Computed values

formula & symmetry & system & method & remark & formation energy E_f [eV] \\
\hline
InGa5As3Sb3 & Pmm2 & neutral antimony monovacancy (V_Sb) (site 1 of 3), 24-atom supercell, elemental reference states & LDA & doubtful: it includes the strain energy of another functional's geometry & 2.10 \\